r²SCAN+rVV10 with HSE06 band edges gives the Sr2Ge(001) [Pnma]/WO3(001) [P4/nmm] heterointerface a valence band discontinuity ΔE_v (positive if higher in the film) of 2.07 eV and a conduction band discontinuity ΔE_c (positive if higher in the film) of 1.19 eV.
r²SCAN+rVV10 gives Ir(001) on top of wolframite-structured InTaO4(010) (remark: this method failed a lab check: a work of adhesion's change between two substrates) a reversible work per unit area to separate the interface into two free surfaces of 1.82 J/m^2, a W_adh (upper limit 2 × metal surface energy) of 1.82 J/m^2 and a contact angle of 119 deg.
DFT-r2SCAN predicts that As_Si at the Ti3SiC2(0001)/4H-SiC(0001) interface (3.05×10¹⁴ atoms/cm²) (remark: the reference site may not be converged; a lone dopant may differ; an idealized interface; this method failed its lab check on Si and Ge) has an E_seg (bulk 4H-SiC → interface) of -1.93 eV, an E(solute at interface) − E(solute in bulk Ti3SiC2) of 2.10 eV and a partition energy, bulk Ti3SiC2 minus bulk 4H-SiC of -4.03 eV.
DFT-r2SCAN predicts that Er2Pt on diamond(111) has an interface energy per unit area of 2.67 J/m^2.
r²SCAN+rVV10 with HSE06 band edges gives the LaCu2(10-11) [P6/mmm]/ZnSe(110) [F-43m] interface (remark: this method failed a lab check: a barrier's change between two metals on one substrate) a Schottky barrier Φ_n of 0.76 eV and a Schottky barrier Φ_p of 1.58 eV.
r²SCAN+rVV10 gives ZnCl2(110) [Pna21] grown on YVO4(110) [I41/amd] a work per unit area to separate the interface into two free surfaces of 0.83 J/m^2, a shortest interatomic distance across the interface of 1.91 Å and an interface dipole of 1.28 eV.
HSE06 with spin–orbit coupling gives the Al0.875In0.125As–Ge0.875Si0.125 heterointerface (substrate: Ge(110)) (remark: this method failed a lab check: barrier for electrons) a conduction band discontinuity ΔE_c (positive if higher in the second layer) of -0.061 eV.
r²SCAN+rVV10 gives TiN(001) on top of rutile-structured OsO2(110) an interfacial distance of 1.58 Å.